Computed values

r2SCAN meta-GGA predicts that the HfRb4Te4 (110) surface (space group I-42m, No. 121) (10.5-Å-thick slab) has a surface energy of 0.21 J/m². DFT (PBEsol) predicts that the (110) surface of YNb2Ru3 (space group P4/mmm) (6.7 Å film) has a surface energy of 2.07 J/m². DFT (PBEsol) predicts that the ordered Cd0.4Zn0.6Se (100) surface (space group I-4m2, No. 119) (4.1-Å-thick slab) has a surface energy of 0.31 J/m². r2SCAN meta-GGA predicts that the (010) surface of Ca2N2I (space group C2/c) (8.1 Å film) has a surface energy of 0.51 J/m². PET-OMat-S (machine-learned potential) gives the MoCsTeO6 (11-20) surface (space group P312, No. 149) (10.7-Å-thick slab) a surface energy of -0.01 J/m². AM05 gives the Zn2MgO3 (010) surface (space group Pmn2_1, No. 31) (9.6-Å-thick slab) (remark: doubtful: it includes the strain energy of another functional's geometry) a surface energy of 1.44 J/m². r2SCAN meta-GGA predicts that the (110) surface of WNi3Zn2 (space group P4/mmm) (7.5 Å film) has a surface energy of 2.32 J/m². DFT (PBEsol) predicts that the Mg2Ba3 (101) surface (space group P4/mmm, No. 123) (4.2-Å-thick slab) has a surface energy of 0.52 J/m².